Calculated properties

[r2SCAN+rVV10] α-cristobalite SiO₂(101) slab bearing 4.9 single silanols (≡Si-OH) per square nanometer of surface, band of the bend of CH bonded to two O (mixed with the O-C stretch of CH bonded to two O; the higher in wavenumber of 2 such; one mode per cell) at the reacting site after the step O-HfCl3* + HCOOH → O-HfCl2(O2CH)* + HCl (earlier: HfCl4 binds at O-H and loses Cl as HCl), lateral cell size 1.6 nm² (remark: such values missed their lab check in r2SCAN+rVV10; the product may have lower forms): harmonic wavenumber = 1309 cm⁻¹, harmonic freq. (deuterated, H → D) = 986 cm⁻¹